Simulation summary

Compound & Symmetry & Case & Functional & Remark & Result \\
\hline
AsS₃F & Pc, #7 & on the lattice of PS3F & PBEsol+D3(BJ) & - & harmonic average of the effective mass of holes over crystal directions 0.782 m₀ \\
C₂₀H₁₄N₄ & P1̄, #2 & at 3 GPa & rVV10 & - & harmonic average of the effective mass of holes over crystal directions 1.577 m₀ \\
K2CuC2O6 & Fdd2 & at 9 GPa & GGA-PBEsol & doubtful: the result may have an error that comes from the set-up or the analysis & harmonic average of the effective mass of holes over crystal directions 5.168 m₀ \\
Ga2SeS & R3m & - & DFT-LDA & - & harmonic average of the effective mass of holes over crystal directions 0.272 m₀ \\
Bi₂InS₄I & C2/m, #12 & -1.5% biaxial strain in the (001) plane & GGA-PBEsol & - & harmonic average of the effective mass of holes over crystal directions 0.637 m₀; strain energy 3.174 meV/atom; average of the two in-plane principal stresses (tension taken as positive) -1.254 GPa \\
Rb₂MgCdF₆ & Fm3̄m, #225 & +1% biaxial strain in the (001) plane & HLE16 & doubtful & harmonic average of the effective mass of holes over crystal directions 4.771 m₀ \\
silver(I) cyanide (AgCN) & R3m, #160 & - & r²SCAN+D3(BJ) & doubtful: it relaxed to a cell whose proportions differ from the given one's by over 8% & harmonic average of the effective mass of holes over crystal directions 1.361 m₀ \\
RbSO₄F & P1̄, #2 & - & GGA-PBEsol & doubtful & harmonic average of the effective mass of holes over crystal directions 6.909 m₀ \\